Simulation summary

- amorphous InGaZnO4, In atom (bonded to 6 O; 3.87 Å from the defect) at interstitial H (charge +1; as a hydroxyl; nearest metals Ga at 2.5 Å, Zn at 2.6 Å, Zn at 2.7 Å, In at 2.7 Å and Zn at 3.1 Å): HSE06 on r2SCAN geometries (remark: such values missed their lab check, which had only other elements; a learned potential made the glass) quadrupole coupling C_Q of ¹¹⁵In -184 MHz